{"formula": "a free-standing (001) film of 6 cation layers cut from monoclinic (P21/c) ZrO2", "case": "2×1 cell, bare, doped with 1 N for O and 1 F for O per 54 Å² cell, dopants in the second cation layer", "xc": "r²SCAN+rVV10", "remark": "not checked against measurements", "shortest distance from N to F [Å]": 3.40, "mean change in the bond vectors far from the dopants [Å]": 0.01}